interstitial H near the interface of SiO2 on Si0.75Ge0.25(110) strained to Si, 1.3 Å into the amorphous SiO2 from interface 1, bonded to 1 O at charge +1, bonded to 1 Si at charge -1
functional: HISS
remark: one site in one model; shallow levels aren't counted; its rebonding leaves an atom further out short of a bond
equilibrium charge state with EF = E_VBM of Si0.75Ge0.25: 1 e
stable charge q at the Si0.75Ge0.25 conduction-band edge Fermi level position: -1 e